When Sc2Sn3N4 (space group R3m) is calculated with r²SCAN+rVV10, the density is 6.28 g/cm³, the energy above competing phases is 80 meV/atom, the cohesive energy is 5.16 eV/atom and the states at Fermi level is 0.13 per eV per atom.
When ZnBe(SeO4)2 (space group P-4) is calculated with DFT (r2SCAN), the density is 3.43 g/cm³, the energy above competing phases is 26 meV/atom and the cohesive energy is 3.96 eV/atom.
When orthorhombic Ac1 Bi1 O6 Th1 (space group Imm2) is calculated with DFT (r2SCAN), the density is 9.56 g/cm³, the energy above competing phases is 201 meV/atom and the cohesive energy is 5.84 eV/atom.
We ran r²SCAN+rVV10 on triclinic O6 Sb2 Ti1 Zn1 (space group P1) and found that its density is 5.58 g/cm³, its energy above competing phases is 55 meV/atom and its cohesive energy is 4.95 eV/atom.
We ran DFT (r2SCAN) on orthorhombic F1 La1 Na1 O5 V2 (space group Pmma) and found that its density is 5.27 g/cm³, its energy above competing phases is 51 meV/atom, its cohesive energy is 5.95 eV/atom and its states at Fermi level is 0.38 per eV per atom.
When Cu3Fe3Sc5CrO15 (space group P31m) is calculated with r²SCAN+U, the density is 4.56 g/cm³ and the energy above competing phases is 41 meV/atom.
When orthorhombic Hg1 Ti5 (space group Pmmn) is calculated with DFT (r2SCAN), the density is 6.88 g/cm³, the cohesive energy is 3.99 eV/atom and the states at Fermi level is 0.503 per eV per atom.
When orthorhombic Na2 S1 Se3 W1 (space group Pnma) (no spin) is calculated with DFT (r2SCAN), the density is 4.07 g/cm³ and the cohesive energy is 3.82 eV/atom.
We ran DFT (r2SCAN) on monoclinic Al1 Be1 Mg1 N4 Nb1 (space group Pc) and found that its density is 3.95 g/cm³, its energy above competing phases is 77 meV/atom and its cohesive energy is 5.58 eV/atom.
When Cr2NiIn (space group Cmm2) is calculated with DFT (r2SCAN), the density is 7.57 g/cm³, the energy above competing phases is 89 meV/atom, the cohesive energy is 3.53 eV/atom and the states at Fermi level is 0.36 per eV per atom.
We ran DFT (r2SCAN) on cubic B3 Be1 N4 (space group P-43m) and found that its density is 3.26 g/cm³, its energy above competing phases is 282 meV/atom, its cohesive energy is 6.20 eV/atom and its states at Fermi level is 0.25 per eV per atom.
When LaHfSbO5 (space group P21/c) is calculated with r²SCAN+rVV10, the density is 7.85 g/cm³, the energy above competing phases is 116 meV/atom and the cohesive energy is 6.53 eV/atom.
When tetragonal Cu1 Ni4 Se5 (space group I4/mmm) is calculated with r²SCAN+rVV10, the density is 6.61 g/cm³, the energy above competing phases is 119 meV/atom, the cohesive energy is 3.95 eV/atom and the states at Fermi level is 0.54 per eV per atom.
We ran DFT (r2SCAN) on Ge (space group I41/a) and found that its density is 5.80 g/cm³, its energy above competing phases is 183 meV/atom, its cohesive energy is 3.70 eV/atom and its states at Fermi level is 0.05 per eV per atom. Measurements on Ge (cubic, Fd-3m) find a density of 5.33 g/cm³ (298 K). Measurements on Ge (diamond structure, Fd-3m) find a cohesive energy of 3.85 eV per atom (single crystal).
When Sc3Sn4B (space group P1) is calculated with DFT (r2SCAN), the density is 6.13 g/cm³, the energy above competing phases is 86 meV/atom, the cohesive energy is 4.44 eV/atom and the states at Fermi level is 0.46 per eV per atom.
We ran r²SCAN+rVV10 on monoclinic Ba2 Ca1 Pb2 Sn4 (space group C2/m) and found that its density is 6.48 g/cm³, its energy above competing phases is 54 meV/atom, its cohesive energy is 3.57 eV/atom and its states at Fermi level is 0.09 per eV per atom.
When monoclinic CuF<sub>2</sub> is calculated with r²SCAN+rVV10, the density is 4.98 g/cm³ and the cohesive energy is 3.82 eV/atom. Measurements on it find a density of 4.85 g/cm³ and a cohesive energy of 3.55 eV per atom (heats of formation).
We ran DFT (r2SCAN) on rhombohedral Al1 Co5 Si2 (space group R-3m) and found that its density is 7.31 g/cm³, its energy above competing phases is 9 meV/atom, its cohesive energy is 4.94 eV/atom and its states at Fermi level is 0.63 per eV per atom.
We ran DFT (r2SCAN) on BaZn3O4 (space group P3121) and found that its density is 5.94 g/cm³, its energy above competing phases is 36 meV/atom and its cohesive energy is 4.14 eV/atom.
We ran DFT (r2SCAN) on tetragonal Mn8 Si1 (space group I4/mmm) and found that its density is 6.46 g/cm³, its energy above competing phases is 59 meV/atom, its cohesive energy is 3.46 eV/atom and its states at Fermi level is 0.51 per eV per atom.
When cubic Cu3 In1 O3 (space group I4<sub>1</sub>32) is calculated with DFT (r2SCAN), the density is 5.49 g/cm³, the energy above competing phases is 211 meV/atom and the cohesive energy is 4.01 eV/atom.
We ran DFT (r2SCAN) on orthorhombic B4 Ce1 Co1 (space group Cmmm) and found that its density is 6.71 g/cm³, its energy above competing phases is 71 meV/atom, its cohesive energy is 6.10 eV/atom and its states at Fermi level is 0.32 per eV per atom.
When YCo(BO3)2 (space group C2) is calculated with r²SCAN+U, the density is 4.17 g/cm³ and the energy above competing phases is 113 meV/atom.
When ScNi4Si3 (space group P21/m) is calculated with DFT (r2SCAN), the density is 5.94 g/cm³, the energy above competing phases is 67 meV/atom, the cohesive energy is 5.23 eV/atom and the states at Fermi level is 0.55 per eV per atom.